Calculated properties

Task: estimate the PBE+D3(BJ) result for As$_{\mathrm{Se}}$ in SSeSi in No. 50 (1 out of 16).
Answer: net magnetic moment of the simulation cell (spin only) 1 μB and max. atomic spin moment m$_s$ 0.262 μB

Task: estimate the DFT (PBE) result for half-Heusler BiCePd(110) (4.9 Å thick layer).
Answer: electron affinity χ 3.0 eV

Task: estimate the PW91 result for LaY3Zr4O14 in R-3m (remark: doubtful).
Answer: hole eff. mass (directional harmonic avg.) 0.914 m_e

Task: estimate the WC result for Cu$_{\mathrm{Pb}}$ (site 3 of 3) in Pb$_6$S$_5$Se in No. 164 (doped with 16.7% copper).
Answer: theoretical largest spacing between adjacent energy levels near the Fermi level 0.661 eV and theoretical gap between the highest occupied and lowest unoccupied levels 0.000 eV